Simulation summary

[r2SCAN+rVV10] hydroxyl-terminated α-Al2O3(0001) at a bridging OH coverage of 15.3 nm⁻², C atom (in a molecule with no bond to the surface; bonded to 3 H and N; one of 6 alike) of intact adsorbed ZrCp(NMe2)3, areal coverage of 0.73 per square nanometer: minimum bond distance r_min(C–H) = 1.09 Å, longest C-H bond distance = 1.10 Å, internuclear distance of the carbon-nitrogen bond = 1.46 Å, vertical position with respect to the top non-H surface atom prior to adsorption = 3.0 Å
[r²SCAN] interstitial O near the interface of amorphous HfO2 on amorphous In3GaZn2O8, 5.8 Å into the amorphous In3GaZn2O8 from interface 2, bonded to 1 O at charge +2, bonded to 1 Ga + 2 In + 1 Zn at charge -2, Fermi level at the VBM of amorphous In3GaZn2O8, against O2 molecules (remark: one site in one model; the defect moves or rebonds away from this site; not converged with the cell's size; its depth differs with its charge; not checked against measurements): defect formation energy E_f for q = +1 = 1.19 eV